Q: What does r2SCAN meta-GGA give for Mg2NbO3 in P-3m1?
A: The volume per atom is 9.7 Å³ per atom.